Computed values

At the transition-state theory on r2SCAN+rVV10 level, the reaction HfCp(NMe2)3 → C11H22HfN3* + H* (by C-H scission; HfCp(NMe2)3 = (cyclopentadienyl)tris(dimethylamido)hafnium) at a full inhibitor layer of butanal (bound by butanal → C4H7O* + ½ H2; 3.8 per nm²) on clean ruthenium (0001) surface (1.57 nm² supercell, gas pressure 10 Pa) (remark: not checked against measurements; a product has no bond to the surface, and might desorb; an unconfirmed saddle; with estimated vibrations) shows a log10 of the reverse rate constant in s⁻¹ (250 °C) of 7.3.